Computed values

| Formula | Theory | Remark | Bond cleavage energy at 0 K [eV] |
|---|---|---|---|
| the gas-phase dissociation TiF(OH)3 → TiF(OH)2 + OH | ωB97M-V//ωB97X-D3(BJ) | not checked against measurements | 4.37 |